DFT results

We ran r2SCAN+rVV10 on Cu$_2$GaP$_3$S$_3$Si$_2$Zn [P3$_1$, no. 144] and found that its formation energy with respect to competing phases is 16 meV atom⁻¹ and its cohesive energy is 4.07 eV per atom.

We ran r2SCAN+rVV10 on YBiO4 [C2/c] (remark: with spin-orbit coupling) and found that its formation energy with respect to competing phases is 43 meV atom⁻¹.

When MgSc3CrZr3N8 [R-3m] is calculated with r²SCAN, the formation energy with respect to competing phases is 26 meV atom⁻¹ and the DOS(E$_F$) is 0.15 per eV per atom.

When S$_8$Te$_6$W$_7$ [P-6, no. 174] is calculated with r2SCAN+rVV10 (remark: with spin-orbit coupling), the formation energy with respect to competing phases is 42 meV atom⁻¹.

We ran r²SCAN on FNZn$_2$ [Pna2$_1$, no. 33] and found that its formation energy with respect to competing phases is 8 meV atom⁻¹.

We ran r²SCAN on TbScSe2 [C2/m] and found that its formation energy with respect to competing phases is 28 meV atom⁻¹ and its DOS(E$_F$) is 0.56 per eV per atom.

When Zn2SnAs2I2 [P-4m2] is calculated with r2SCAN+rVV10, the formation energy with respect to competing phases is 1 meV atom⁻¹.

When Au3TaTe4 [P-43m] is calculated with r2SCAN+rVV10, the formation energy with respect to competing phases is 8 meV atom⁻¹.

We ran r²SCAN on Al$_4$Co$_2$O$_9$ [P-3c1, no. 165] and found that its formation energy with respect to competing phases is 34 meV atom⁻¹.

When Ba$_2$CuO$_6$W [Cmc2$_1$, no. 36] is calculated with r2SCAN+U, the formation energy with respect to competing phases is 26 meV atom⁻¹.

When Ba$_3$Cu$_6$Sb$_8$Th$_3$ [R3, no. 146] is calculated with r2SCAN+rVV10 (remark: with spin-orbit coupling), the formation energy with respect to competing phases is 41 meV atom⁻¹.

When Ru2Ir2BeSi2 [Pnma] is calculated with r²SCAN, the formation energy with respect to competing phases is 54 meV atom⁻¹, the cohesive energy is 6.29 eV per atom and the DOS(E$_F$) is 0.43 per eV per atom.